Calculated properties

Compound, Space group, Case, Theory, Remark, Result
LaUAs₂(110) slab, #123, film 8.8 angstroms in thickness, PBEsol, -, surface energy per unit area 0.8 J/m²
La₃Bi₂Te, #164, "neutral antisite Bi on the Te sublattice, simulation box of 24 atoms", r2SCAN, -, average DOS within approximately ±0.4 eV of the Fermi level 0.340 states/eV per atom
In5AsSb4, I-4, -, r2SCAN, -, computed VBM–CBM gap 0.0 eV
Sr₄AuGa(110) slab, #123, film 10.9 angstroms in thickness, r2SCAN, -, E_vac − EF 2.6 eV
Sr₂NiGe(11-20) slab, #160, film 4.2 angstroms in thickness, HSE06, -, computed VBM–CBM gap 0.0 eV
SnSi₄, #74, "neutral Si interstitial, 50-atom host supercell, Si-rich regime", r2SCAN, doubtful, ΔEf 3.6 eV
AgAl3As2Se2, P-4m2, "Sn substituting for As, 1 in 8", r2SCAN, -, computed maximum bandgap in the neighbourhood of the Fermi energy 0.841 eV; computed energy gap between occupied and unoccupied states 0.000 eV
LiAgGa2S4, I-4, -, optB88-vdW, -, mean atomic volume 21 Å³/atom
O3-sodium titanium disulfide(11-20) slab, -, film 10.4 angstroms in thickness, HSE06, -, computed VBM–CBM gap 0.0 eV
Mg2Cd5HgS8, Fmm2, -, rev-vdW-DF2, doubtful: it includes the strain energy of another functional's geometry, ΔHf -0.8 eV/atom
CaZnGe(10-10) slab, #189, film 17.9 angstroms in thickness, PBEsol, -, average DOS within approximately ±0.2 eV of the Fermi level 0.227 states/eV per atom
CaPdAl₆, #123, "substitutional In on the Pd site, site fraction 1/4", PBEsol, -, average DOS within approximately ±0.4 eV of the Fermi level 0.268 states/eV per atom